Computed values

Task: estimate the r2SCAN+rVV10 result for the etch step (*O)SiF3 + H(g) → *OH + SiF3(g) (H• breaking the last Si-O back bond, from the O side; once the site has reacted with 1 HF) on α-quartz SiO2(0001) with 9.7 geminal silanols per nm² (1.44 nm² cell).
Answer: calculated gap between the highest occupied and lowest unoccupied levels of the thin slab before reaction, including surface states 6.26 eV and calculated electronic band gap of the thin slab model at the end of the step, including surface states, with any evolved gas removed 6.25 eV

Q: What does HSE06-D3(BJ)//r2SCAN+rVV10 give for the reaction Br* + H* → HBr(g) (recombinative desorption) at two neighbouring top atoms (Si-Br and Si-H) on otherwise H-terminated Si(111) (computational cell spanning 1.15 nm^2) (remark: its k-points omit Γ, so the gap may be too wide)?
A: The calculated gap between the highest occupied and lowest unoccupied levels of the unreacted thin slab (surface states included) is 1.68 eV, the position of the slab's highest filled level on the vacuum scale prior to the reaction step is -5.45 eV, the position of the initial slab's lowest empty electronic state relative to E_vac is -3.77 eV, the calculated gap between the highest occupied and lowest unoccupied levels of the reacted thin slab (surface states included, any gaseous product removed) is 1.45 eV, the position of the slab's highest filled level on the vacuum scale following the reaction and release of any volatile product is -5.27 eV and the energy of the slab's lowest unoccupied state relative to the vacuum level after reaction and removal of any gas-phase product is -3.82 eV.